Computed values

At the B2GP-PLYP-D3(BJ)//ωB97X-D3(BJ) level, the gas-phase dissociative ionization e⁻ + CoCp(CO)(NH3) → Co(CO)(NH3)⁺ + Cp + 2 e⁻ (remark: not checked against measurements; a ground state's spin is unsure; spin-contaminated) shows a thermochemical threshold energy at 0 K of 8.05 eV.
According to ωB97M(2)//PBE0-D3(BJ), the gas-phase reaction BiCl3 + H2O → BiCl2(OH) + HCl (remark: not checked against measurements) has a reaction enthalpy at 298 K of 51.5 kJ/mol.
According to scalar-relativistic Hartree-Fock, the sulfur–lutetium neutral-atom pair in isolation (lowest electronic state found, relative to the separated-atom limit) (remark: not checked against measurements) has an interaction energy (1.2 Å apart) of 53.93 eV, an interaction energy (1.3 Å apart) of 35.86 eV, an interaction energy (1.4 Å apart) of 23.73 eV, an interaction energy (1.5 Å apart) of 15.31 eV, an interaction energy (1.6 Å apart) of 8.949 eV and an interaction energy (1.8 Å apart) of 1.214 eV.
According to r²SCAN, an In atom (bonded to 6 O; 3.47 Å from the defect) at an O vacancy (charge +2; the missing O was bonded to 2 In and 1 Zn; nearest metals Zn at 2.1 Å, In at 2.4 Å, In at 2.4 Å, Zn at 3.0 Å and In at 3.3 Å) in amorphous In-Ga-Zn-O (In:Ga:Zn = 5:1:6) (remark: not checked against measurements; a learned potential made the glass; includes a lasting rearrangement of the glass; without the cell's charged background, about 0.2 eV higher per unit of positive charge; with the core hole its sign may differ) has an initial-state In 1s binding-energy shift (relative to its element's mean in the defect-free film) of 0.04 eV and an initial-state In 1s binding-energy shift (relative to the same atom without the defect) of 0.17 eV.
According to r2SCAN+SOC + Boltzmann transport with a constant mean free path, SrPtIn2 in Cmcm (r2SCAN structure, axes a < c < b) (remark: not checked against measurements) has a transverse orbital magnetoresistance Δρ/ρ (averaged over three axes, with field times mean free path at 100 T nm) of 2.3 %, a transverse orbital magnetoresistance Δρ/ρ (averaged over three axes, with field times mean free path at 1000 T nm) of 64 %, a longitudinal orbital magnetoresistance Δρ/ρ (averaged over three axes, with field times mean free path at 100 T nm) of 0.50 % and a longitudinal orbital magnetoresistance Δρ/ρ (averaged over three axes, with field times mean free path at 1000 T nm) of 11 %.
According to PBE0-D3(BJ)//ωB97X-D3(BJ), the gas-phase dissociative ionization e⁻ + AlH2(SiMe3) → AlH2⁺ + SiMe3 + 2 e⁻ (remark: not checked against measurements) has a thermochemical threshold energy at 0 K of 10.01 eV.
At the r2SCAN+rVV10 level, pyridine adsorbed on chlorinated rutile TiO2(110), with 2.6 terminal Cl and 2.6 bridging Cl per nm² (molecular adsorption, coverage 0.87 nm⁻²) (remark: not checked against measurements; depends on the slab's thickness) shows an adsorption energy (negative if bound) of -1.57 eV.
At the r²SCAN level, the hcp-Ru(0001)/bcc-Mo(110) interface (bottom layer named first, 12:11 surface-cell coincidence, residual strain ≤ 2%, close-packed rows at 14° to those of the preceding crystal) (remark: an idealized interface) shows a net Bader charge per area of the lower Ru of -3.1 e/nm² and a net Bader charge per area of the upper Mo of 3.1 e/nm².